First-principles data

When Mg on Al's site next to Y on Al's site in α-Al2O3 (R-3c) (charge +1, spin 1, about C1 symmetry, nucleus: Al with 6 O at 1.80 to 2.13 Å, 2.13 Å from the atom with the most spin) is calculated with PBEsol on HSE06 geometries (remark: the isotropic part lacks core polarization), the isotropic ²⁷Al hyperfine coupling a is -10.4 MHz and the axial ²⁷Al hyperfine coupling b (A∥ = a + 2b) is -0.19 MHz.

We ran DFT-HSE06 on Ge on Al's site next to S on N's site in wurtzite AlN (P63mc) (charge -1, spin 1/2, about Cs symmetry, nucleus: Al with 4 N at 1.86 to 1.91 Å, 3.18 Å from the atom with the most spin, mean of 2 alike) (remark: the isotropic part lacks core polarization) and found that its isotropic ²⁷Al hyperfine coupling a is 8.29 MHz and its axial ²⁷Al hyperfine coupling b (A∥ = a + 2b) is 0.49 MHz.